Formula; Symmetry; Theory; ΔEf [eV/atom]
BiMnNi₂O₆; #146; PBE+U; -1.4